MS-PBEl run on CaPtNiGa2 (I-4m2) finished: density of states N(E) averaged over approximately E_F ± 0.2 eV = 0.476 states/eV per atom
PBEsol run on LaHf3 (Cmmm) finished: density of states N(E) averaged over approximately E_F ± 0.2 eV = 1.295 states/eV per atom, mean Fermi speed = 3.663 10⁵ m/s, direction-averaged ω_p = 5.077 eV, ρ_0λ averaged over transport directions = 8.358 10⁻¹⁶ Ω m²